{"formula": "tetragonal CaWO₄", "case": "at the r²SCAN equilibrium geometry", "xc": "DD-RSH-CAM with spin-orbit coupling", "theoretical min. direct gap [eV]": 7.30}